When Er on In's site in InAl7N8 (Cm) (an ordered alloy) is calculated with r²SCAN, the unpaired electrons outside 4f shells (charge +1) is 1 and the unpaired electrons outside 4f shells (charge 0) is 0.0.